First-principles data

r²SCAN+rVV10 predicts that the tetragonal HfSe (001) surface (I41md, No. 109) has an E_surf of 1.72 J m-2.
r2SCAN gives cubic Cu6Ni2O7 (Fm-3m, No. 225) a net magnetic moment μ of 0.23 Bohr magnetons per atom.
HSE06 gives hexagonal GaAlAs2 (P63mc, No. 186) a calculated smallest direct gap of 1.69 eV.
r2SCAN predicts that Li2Mg22N7F25 (P4/mmm) has a volume per atom of 10.6 Å^3/atom.
r2SCAN gives V14Si5O24 (P-3m1) a ρ_calc of 4.77 g/cm³ and an E_coh of 6.16 eV atom⁻¹.
r²SCAN+rVV10 gives RhZn2Ga (Cmme) an enthalpy of formation of -0.43 eV atom⁻¹.
r²SCANh predicts that tetragonal Ag2AlBSe4 (I-4, No. 82) has a volume per atom of 21.8 Å^3/atom.
r2SCAN predicts that triclinic Gd8Ti7O24 (P-1, No. 2) has a ρ_calc of 7.05 g/cm³, an energy above the convex hull of competing phases of 23 meV/atom and an E_coh of 6.95 eV atom⁻¹.
r²SCAN+rVV10 gives AgBi2Te4 (R-3m) a ρ_calc of 7.83 g/cm³, an energy above the convex hull of competing phases of 49 meV/atom, an E_coh of 2.77 eV atom⁻¹ and an electronic density of states at the Fermi level N(EF) of 0.60 per eV per atom.
r2SCAN gives triclinic Be8Ge8BiP15 (P1, No. 1) an enthalpy of formation of -0.28 eV atom⁻¹.
HSE06 predicts that ZnHfTa2O8 (P-421m) has a volume per atom of 11.8 Å^3/atom.
r²SCAN, against HSE06's band edges gives an interstitial Li atom (Li_i) in rhombohedral Al5Rh3O12 (R3, No. 146) a donor ionisation energy (EC − ED) of 0.82 eV and a depth of the deepest CTL from the closest band edge of 0.82 eV.
r2SCAN gives cubic Rb3BiO3 (P213, No. 198) a B0 of 19 GPa.
PBEsol gives the cubic Mo3N4 (211) surface (Pm-3m, No. 221) (remark: perhaps lowered by a distortion) an E_surf of 1.24 J m-2.
HSE06 gives tetragonal Ac2GaAlO6 (P4/mmm, No. 123) a calculated E_gap of 5.47 eV.
r²SCAN+rVV10 gives triclinic Cs2MoTeF12 (P1, No. 1) a net magnetic moment μ of 0.00 Bohr magnetons per atom.
the study of a defect in HSE06 (with r²SCAN+rVV10's lattice and size correction) predicts that substitutional Ga on the Ge site (Ga_Ge) in trigonal Ge3B7As3N7 (P3, No. 143) has a defect acceptor ionization energy EA − EV calculated with HSE06 of 0.42 eV and a HSE06 trap depth of the deepest defect level, relative to the nearest band edge of 0.42 eV.
r2SCAN gives the (001) facet of tetragonal TcO(PO4) (P4/n, No. 85) a valence band maximum below the vacuum level of 5.91 eV.
HSE06 predicts that monoclinic Sc7HfV7O29(CO3) (Cm, No. 8) has a ρ_calc of 4.11 g/cm³.
r²SCAN+rVV10 predicts that the hexagonal LiTaTe2 (0001) surface (P63/mmc, No. 194) has a valence band maximum below the vacuum level of 2.30 eV.
r²SCAN+U predicts that tetragonal NaCo7F16 (I422, No. 97) has an enthalpy of formation of -2.33 eV atom⁻¹.
PBEsol gives AlB2 (P6/mmm) (compare: mixture) a band gap calculated with the PBEsol functional of 0.00 eV.
r²SCAN+rVV10 predicts that monoclinic Sr5Bi2Te2 (P21, No. 4) has a volume per atom of 36.9 Å^3/atom.
r²SCAN+rVV10 predicts that HfReO4(AsO4) (P21/m) has a calculated E_gap of 3.97 eV.